Calculated properties

Mg2NF in I41/amd, point defect O_F
functional: r2SCAN with HSE06 band edges
remark: further charges may be stable
emission width at 300 K (electron capture at charge 0): 0.63 eV

AgInTeS in Cc, #9, Sm atom occupying an Ag lattice site
functional: r2SCAN+rVV10 with HSE06 band edges
remark: further charges may be stable
emission width at 300 K (hole capture at charge 0): 0.37 eV

ordered Mg0.75Zn0.25S in P-43m, point defect Li_Mg
functional: r2SCAN with HSE06 band edges
emission width at 300 K (electron capture at charge 0): 0.51 eV

Mg6ZrO8 in Fm-3m, point defect Co_Zr
functional: r2SCAN with HSE06 band edges
remark: The perfect crystal gains by a distortion that a defect or a carrier set off in another calculation, so it is probably unstable at 0 K, and these numbers are for the undistorted form; Its formation energy is below zero at every Fermi level, so either the crystal takes up this defect in bulk, or a competing phase that would limit it isn't listed
emission width at 300 K (electron capture at charge 0): 0.64 eV

pyrochlore-type La2Zr2O7, point defect Co_Zr
functional: r2SCAN with HSE06 band edges
remark: further charges may be stable
emission width at 300 K (hole capture at charge -2): 0.59 eV

GaN, point defect Zn_Ga
functional: DFT-HSE06
remark: further charges may be stable
emission width at 300 K (electron capture at charge 0): 0.37 eV

β-Si3N4 in P63/m, interstitial Mg
functional: DFT-HSE06
remark: further charges may be stable
emission width at 300 K (hole capture at charge +1): 0.64 eV

BeCdGe2P4 in I-4, point defect v_Cd
functional: r2SCAN with HSE06 band edges
remark: further charges may be stable
emission width at 300 K (electron capture at charge +1): 0.27 eV

Y2TeSe2 in Immm, point defect v_Y
functional: r2SCAN+rVV10 with HSE06 band edges
emission width at 300 K (electron capture at charge -2): 0.35 eV

Ca2Al2O5 in Ima2, O vacancy, site 8c at 0.01 0.75 0.24
functional: r2SCAN with HSE06 band edges
remark: further charges may be stable
emission width at 300 K (hole capture at charge +1): 0.78 eV

8H-ZnS in P63mc, Fe on Zn's site, site 2b at 1/3 2/3 0.12
functional: r2SCAN with HSE06 band edges
emission width at 300 K (electron capture at charge +1): 0.30 eV

K3NbSe4 in Pnma, point defect Br_Se, site 8d at 0.17 0.57 0.95
functional: r2SCAN+rVV10 with HSE06 band edges
remark: further charges may be stable
emission width at 300 K (hole capture at charge 0): 0.36 eV

Cs3Pr2PmS6 in C2/m, point defect Pr_Cs, site 2a at 0 0 0
functional: r2SCAN+rVV10 with HSE06 band edges
remark: further charges may be stable
emission width at 300 K (hole capture at charge +1): 0.39 eV

α-TeO2 in P41212, Sn on Te's site
functional: DFT-HSE06
remark: further charges may be stable
emission width at 300 K (hole capture at charge -1): 0.66 eV

CaMg3(CO3)4 in R32, F on O's site, site 9e at 0.86 0 0.5
functional: r2SCAN with HSE06 band edges
emission width at 300 K (hole capture at charge 0): 1.12 eV

WMo3S8 in P-6m2, Mo vacancy, site 2h at 1/3 2/3 0.25
functional: r2SCAN+rVV10 with HSE06 band edges
emission width at 300 K (electron capture at charge -1): 0.23 eV

α-PbO2-type GeO2 in Pbcn, point defect Ga_Ge
functional: r2SCAN with HSE06 band edges
remark: further charges may be stable
emission width at 300 K (electron capture at charge 0): 0.68 eV

LaV3O9 in P21/m, point defect F_O, site 4f at 0.28 0.11 0.78
functional: r2SCAN with HSE06 band edges
emission width at 300 K (hole capture at charge 0): 0.64 eV

MgGa2GeN4 in I-42m, N vacancy
functional: r2SCAN with HSE06 band edges
emission width at 300 K (hole capture at charge 0): 0.50 eV

HfW2O8 in P213, vanadium substitutional on Hf
functional: r2SCAN with HSE06 band edges
emission width at 300 K (electron capture at charge +1): 0.66 eV

Ca2P2S6 in P21/c, point defect Br_S, site 4e at 0.38 0.01 0.76
functional: r2SCAN with HSE06 band edges
emission width at 300 K (hole capture at charge 0): 0.54 eV

PbTiO3 in C2/c, point defect F_O, site 8f at 0.14 0.22 0.85
functional: r2SCAN with HSE06 band edges
remark: further charges may be stable
emission width at 300 K (hole capture at charge 0): 0.61 eV

CaGa2O4 in P21/c, point defect N_O, site 4e at 0.14 0.74 0.07
functional: r2SCAN with HSE06 band edges
emission width at 300 K (hole capture at charge -1): 0.65 eV

cubic Y2O3 in Ia-3, point defect Si_O
functional: DFT-HSE06
emission width at 300 K (hole capture at charge +3): 0.60 eV

monoclinic Cu2SiS3, point defect Si_Cu, site 4a at 0 0.09 0
functional: r2SCAN with HSE06 band edges
remark: further charges may be stable
emission width at 300 K (hole capture at charge -1): 0.42 eV

α-Al2O3, vanadium substitutional on Al
functional: DFT-HSE06
emission width at 300 K (hole capture at charge -1): 0.78 eV

Li4UO5 in I4/m, point defect Zn_Li
functional: r2SCAN with HSE06 band edges
remark: further charges may be stable
emission width at 300 K (hole capture at charge 0): 0.53 eV

2H-WSe2, point defect Ru_i
functional: r2SCAN+rVV10 with HSE06 band edges
emission width at 300 K (hole capture at charge -1): 0.18 eV

K2Mg2AsP in P4mm, As vacancy
functional: r2SCAN+rVV10 with HSE06 band edges
emission width at 300 K (electron capture at charge +2): 0.34 eV

Lu2Ti4O11 in C2/c, interstitial Lu
functional: r2SCAN with HSE06 band edges
remark: further charges may be stable
emission width at 300 K (hole capture at charge +2): 0.57 eV

bismuthinite (Bi2S3), point defect Bi_S, site 4c at 0.21 0.25 0.31
functional: r2SCAN+rVV10 with HSE06 band edges
remark: further charges may be stable
emission width at 300 K (hole capture at charge -1): 0.31 eV

β-KBH4, point defect Ca_K
functional: r2SCAN with HSE06 band edges
remark: further charges may be stable
emission width at 300 K (hole capture at charge 0): 0.58 eV